We ran r2SCAN meta-GGA on a (11-20)-oriented surface of rhombohedral VFe5AlSi3 in R3m, rhombohedral (treated as non-magnetic) and found that its E_surf is 2.7 J/m2. When hexagonal calcium polonide in P63/mmc, hexagonal is calculated with r2SCAN meta-GGA, the density ρ is 5.86 g/cc, the formation energy with respect to competing phases is 31 meV/atom and the cohesive energy is 3.74 eV/atom. When CaPo (halite type, Fm-3m) is measured, the density is 6.04 g/cm³.